| Crystal | Space group | System | Method | Remark | Result |
|---|---|---|---|---|---|
| Al2C2Mo3Ti | P3m1 | +2% [0001] uniaxial strain | r2SCAN+rVV10 | doubtful: the k-mesh, or the interpolation on it, may be too coarse | density of states within about 0.2 eV of the Fermi energy 0.374 states/eV per atom |
| PtZnZr4 | C2/m | +1% [100] uniaxial strain | DFT (PBEsol) | - | density of states within about 0.2 eV of the Fermi energy 0.698 states/eV per atom; strain energy per atom 0.356 meV per atom; stress along the uniaxial loading direction (positive for tension) 0.614 GPa |
| N2VZr | P4/mmm | +2.25% [110] uniaxial strain | DFT (PBE) | - | density of states within about 0.2 eV of the Fermi energy 0.728 states/eV per atom; Fermi velocity averaged over the Fermi surface 3.900 10⁵ m/s; degree of spin polarisation around EF 43.49 %; largest atomic spin magnetic moment 1.075 μB |
| Ti2CuAl | P4/mmm | +5.4% shear strain between [001] and [110] | DFT-LDA | - | density of states within about 0.2 eV of the Fermi energy 1.002 states/eV per atom |
| Co3La2 | Cmce | - | DFT (PBEsol) | - | density of states within about 0.2 eV of the Fermi energy 0.957 states/eV per atom; degree of spin polarisation around EF -30.03 % |
| AgHf2In | P4mm | - | DFT (PBEsol) | - | density of states within about 0.2 eV of the Fermi energy 0.630 states/eV per atom; Fermi velocity averaged over the Fermi surface 3.761 10⁵ m/s |
| Sr2InSbS6 | Pmm2 | - | DFT (PBEsol) | - | density of states within about 0.2 eV of the Fermi energy 0.035 states/eV per atom |
| simple cubic Bi | Pm-3m | - | DFT-LDA | - | density of states within about 0.2 eV of the Fermi energy 0.550 states/eV per atom; Fermi velocity averaged over the Fermi surface 16.76 10⁵ m/s |